Simulation summary

S$_{2}$Se$_{12}$Si$_{7}$ (space group I$\bar{4}$) by DFT (r2SCAN) → density ρ 2.18 g/cc, decomposition energy (negative if stable) 30 meV atom⁻¹, atomization energy per atom 3.81 eV/atom
Cu4ZnS5 (space group P3m1) by DFT (r2SCAN) → density ρ 4.57 g/cc, decomposition energy (negative if stable) 14 meV atom⁻¹, atomization energy per atom 3.60 eV/atom, N(E$_{F}$) 0.40 per eV per atom
B$_{7}$Na$_{3}$O$_{12}$ (space group F$\bar{4}$3c) by DFT (r2SCAN) → density ρ 2.21 g/cc, atomization energy per atom 6.17 eV/atom [observed: (Na2O)0.30(B2O3)0.70 (alloy, amorphous): density = 2.34 g/cm³ (annealed glass, batch composition, Archimedes in kerosene)]
F$_{4}$FeLi (space group P2$_{1}$/c) by r2SCAN+U → density ρ 3.53 g/cc, decomposition energy (negative if stable) 9 meV atom⁻¹